DFT results

Compound & Space group & Case & Theory & Remark & Surface energy [J/m²] \\
\hline
(10-13) MnIrGa surface & P63/mmc & - & r2SCAN meta-GGA & - & 1.43 \\
(110) Hf2ON2 surface & Ibca & - & r2SCAN meta-GGA & - & 1.80 \\
(10-14) ordered BaTe0.5Se0.5 surface & R-3m & - & r2SCAN+rVV10 & - & 0.40 \\
(103) Na3In2AlTe6 surface & I-42d & - & r2SCAN+rVV10 & - & 0.37 \\
(10-10) Pd5Pb surface & P6/mmm & - & r2SCAN meta-GGA & perhaps lowered by a distortion & 1.01 \\
(114) NbV7F16 surface & Immm & - & r2SCAN+U & - & 0.89 \\
GdGa2 & P6/mmm & (10-11) surface & r2SCAN meta-GGA & - & 1.11 \\
Cs2NaTlF6 & Fm-3m & (110) surface & r2SCAN+rVV10 & - & 0.50 \\
(211) LuFe4P2 surface & P42/mnm & - & r2SCAN meta-GGA & - & 1.66 \\
(110) La3GeN surface & Pm-3m & - & r2SCAN meta-GGA & - & 0.86 \\
(0001) Zn2Mo3O8 surface & P63mc & - & r2SCAN+U & may be polar & 1.05 \\
(100) beta-AuSe surface & - & - & r2SCAN+rVV10 & - & 0.25 \\